Nb2TaMo (Fm-3m) / HSE06 / calculated band gap: 0.00 eV